First-principles data

[r²SCAN on HSE06 geometries] wurtzite GaN (P6₃mc), calcium substituting for gallium adjacent to scandium substituting for gallium, charge 0, spin 1/2, about C1 symmetry, nucleus: Sc with 4 N at 2.01 to 2.08 Å, part of the defect, 4.9 Å from the atom with the most spin (remark: not checked against measurements): quadrupole coupling eQVzz/h of ⁴⁵Sc = 8.95 MHz
[r²SCAN on HSE06 geometries] ferroelectric orthorhombic HfO₂, scandium substituting for hafnium, charge +1, spin 1, about C1 symmetry, nucleus: Sc with 7 O at 2.08 to 2.28 Å, part of the defect, 2.15 Å from the atom with the most spin (remark: not checked against measurements; a lower, rearranged state exists; the electron may be partly the host's own; the sign means little, as η is near 1): quadrupole coupling eQVzz/h of ⁴⁵Sc = -14.2 MHz
[hybrid DFT (HSE06)] cassiterite (SnO₂), scandium substituting for tin, charge +1, spin 1, about C2v symmetry, nucleus: Sc with 6 O at 2.01 to 2.27 Å, part of the defect, 2.27 Å from the atom with the most spin (remark: not checked against measurements): quadrupole coupling eQVzz/h of ⁴⁵Sc = -29.2 MHz, field-gradient asymmetry η = 0.06
[PBEsol on HSE06 geometries] 2H-AlN, scandium substituting for aluminum adjacent to zirconium substituting for aluminum, charge -1, spin 1, about Cs symmetry, nucleus: Sc with 4 N at 2.07 to 2.13 Å, part of the defect, 2.79 Å from the atom with the most spin (remark: not checked against measurements): quadrupole coupling eQVzz/h of ⁴⁵Sc = -13.6 MHz